Crystal, System, Theory, Remark, Result
CH3NH2* → CH2NH2* + H* on Mo(110), -, rev-vdW-DF2, not checked against measurements, reaction energy (each species adsorbed separately) -0.56 eV
TiN(111) slab with NH groups filling all the positions that would continue the N sublattice, "reaction N-H* + Hf(NMe2)4 → N-Hf(NMe2)3* + HNMe2 (Hf(NMe2)4 = tetrakis(dimethylamido)hafnium), 0.93 nm² surface unit cell", RPBE//r²SCAN+rVV10, not checked against measurements; includes a surface proton's move, reaction energy (from the separated reactants to the separated products) 1.15 eV